DFT results

rSCAN run on Nb-Ga compound Nb3Ga2 [P4/mbm] finished: density of states within about 0.2 eV of the Fermi level = 0.379 states/eV per atom
r2SCAN+rVV10 run on NbSn2S3Se3 [P3m1], -3% biaxial strain in the (0001) plane finished: density of states at the Fermi level = 0.250 states/eV per atom
DFT (LDA) run on 1T-TaSe2 [P-3m1], under biaxial strain of -4.5% in the (0001) plane, other dimensions fixed finished: lowest optical phonon at the zone centre (negative if imaginary) = 162.9 cm⁻¹
DFT (LDA) run on GeSi5 [P2/m], under 1 GPa finished: computed smallest direct gap = 0.562 eV